{"formula": "InGaO₃", "sg": "R-3", "case": "(0001) surface, thickness t = 14.1 Å", "xc": "PBE0@PBE", "CBM depth below vacuum [eV]": 3.8}
{"formula": "CsK3Ag4Ti2Te8", "sg": "Amm2", "xc": "HSE06", "remark": "doubtful: it includes the strain energy of another functional's geometry", "enthalpy of mixing ΔH_mix from the P42/mcm end members Cs₂Ag₂TiTe₄ and K₂Ag₂TiTe₄ [meV per atom]": 1.747}
{"formula": "ordered Al₀.₇₅In₀.₂₅P₀.₅As₀.₅", "sg": "Fmm2", "xc": "r2SCAN", "electron effective mass m* [m0]": 0.32}
{"formula": "ordered Mg₀.₅Zn₀.₅O", "sg": "P-4m2", "lab value": "Mg0.5Zn0.5O (alloy): band gap 4.5 eV (film)", "xc": "B3LYP", "computed energy gap [eV]": 4.0}
{"formula": "TiAlC₂", "sg": "R-3m", "xc": "PBE", "volume [Å³/atom]": 10}
{"formula": "NaH6TeO6F", "sg": "R3", "case": "neutral H vacancy (site 1 of 2), 30-atom cell", "xc": "LDA", "total spin moment ms of the cell [μB]": 1, "largest atomic spin magnetic moment [μB]": 0.552}
{"formula": "PtNi₃Ge₂Si₂", "sg": "Amm2", "case": "Zn substituting for Ni (Zn_Ni) (10-fold site), 1 of 12 replaced", "xc": "r2SCAN", "remark": "doubtful: it includes the strain energy of another functional's geometry", "substitutional energy [eV]": 1.8}
{"formula": "ScCu₃In₂O₆", "sg": "C2/m", "case": "(010) surface, thickness t = 4.9 Å", "xc": "PBE+U", "remark": "doubtful: it includes the strain energy of another functional's geometry", "γ_surf [J m-2]": 1.0}
{"formula": "Bi₂FeAlO₆", "sg": "R3", "case": "Pb substituting for Bi (Pb_Bi) (site 2 of 2), 1 of 6 replaced", "xc": "revTPSS", "computed widest gap in the density of states around EF [eV]": 0.297, "computed E_LUMO − E_HOMO [eV]": 0.000}
{"formula": "Al₃PAsSb", "sg": "Cm", "case": "(010) surface, thickness t = 4.1 Å", "xc": "PBEsol", "ionisation energy [eV]": 5.6}
{"formula": "CoAl2", "case": "(001) film, about 8 Å thick, with Ga for the outermost Al", "xc": "r2SCAN", "total magnetic moment per atom [μB/atom]": 0.4}
{"formula": "HfSSe", "sg": "P3m1", "case": "freestanding sheet, N = 2 layers", "xc": "HSE06", "remark": "doubtful", "CBM depth below vacuum [eV]": 4.9}
{"formula": "NbIrSi", "sg": "Pnma", "case": "(001) surface, thickness t = 10.9 Å", "xc": "PW91", "WF [eV]": 4.3}
{"formula": "InAl₂P₃", "sg": "Imm2", "case": "neutral P monovacancy (V_P) (next to 2 Al and 2 In), pure-element reservoirs, 30-atom supercell", "xc": "RPBE", "remark": "doubtful: it includes the strain energy of another functional's geometry", "defect formation energy [eV]": 2.7}
{"formula": "Sc₂Al₂SiO₈", "sg": "C2/m", "xc": "SevenNet-0 (machine-learned potential)", "volume [Å³/atom]": 10}
{"formula": "bcc Fe", "case": "(111) surface, thickness t = 4.8 Å", "xc": "optB88-vdW", "density of states within about 0.2 eV of the Fermi energy [states/eV per atom]": 1.428, "spin polarization around the Fermi energy [%]": -10.31, "largest atomic spin magnetic moment [μB]": 2.889}
{"formula": "ordered Cd₀.₅Zn₀.₅Te", "sg": "R3m", "case": "(11-20) surface, thickness t = 6.8 Å", "xc": "PBE", "γ_surf [J m-2]": 0.2}
{"formula": "TiN", "case": "(110) surface, thickness t = 6.0 Å", "xc": "PBEsol", "density of states within about 0.2 eV of the Fermi energy [states/eV per atom]": 0.546}
{"formula": "Cu₃TaSe₃S", "sg": "R3m", "xc": "PET-OMat-S+D3(BJ) (machine-learned potential)", "volume [Å³/atom]": 21}
{"formula": "W3AlMo2N6", "sg": "Cm", "xc": "PBE", "volume [Å³/atom]": 10}
{"formula": "NbMoS₄", "sg": "P-6m2", "case": "neutral antisite S on the Nb sublattice (S_Nb), 24-atom supercell", "xc": "PBE", "density of states within about 0.4 eV of the Fermi energy [states/eV per atom]": 0.205}
{"formula": "LuAlO₃", "sg": "Imma", "xc": "PBEsol", "largest normal-mode wavenumber at the simulation cell's Brillouin-zone center [cm-1]": 756.5}
{"formula": "Ru₂Al₃", "sg": "I4/mmm", "case": "(001) surface, thickness t = 14.2 Å", "xc": "PBE", "remark": "doubtful", "density of states within about 0.2 eV of the Fermi energy [states/eV per atom]": 0.202}
{"formula": "Si₄CGe₃", "sg": "R3m", "case": "neutral Si monovacancy (V_Si) (site 2 of 4), 32-atom supercell", "xc": "r2SCAN", "mean outward relaxation of the nearest neighbours around the defect [Å]": 0.259, "maximum change in position of a host atom [Å]": 0.499}